Computed values

At the r2SCAN+rVV10 level, C₉H₁₅NO₇ [No. 4] shows a cell volume per atom of 8 Å3/atom.
At the r²SCAN level, URu2Rh [P4/mmm] shows a Rh 4d electron count per atom (filled states) of 8.0 and a centroid of the occupied Rh 4d PDOS (E_F = 0) of -3.06 eV.